First-principles data

r2SCAN+rVV10 gives P63/mmc Re(10-11) on F-43m ZnS(110) a minimum interfacial distance of 2.30 Å and an interfacial dipole energy of 1.07 eV. r2SCAN+rVV10 gives Sr(0001) [P6$_3$/mmc]/Si(111) [Fd$\bar{3}$m] a minimum interfacial distance of 3.01 Å. r2SCAN+rVV10 gives CaTi$_2$O$_4$(001) [Cmcm]/AlN(10$\bar{1}$0) [P6$_3$mc] a minimum interfacial distance of 1.82 Å and an interfacial dipole energy of -0.59 eV. r2SCAN+rVV10 predicts that Sm(0001) [P6$_3$/mmc]/CaS(100) [Fm$\bar{3}$m] has a minimum interfacial distance of 2.86 Å and an interfacial dipole energy of 1.15 eV.